Calculated properties

- InGa2N3 (Imm2), at 5 GPa: r2SCAN V/N 12.4 Å³/atom
- kesterite Ag2ZnSnS4, at 2 GPa: HSE06 V/N 22.6 Å³/atom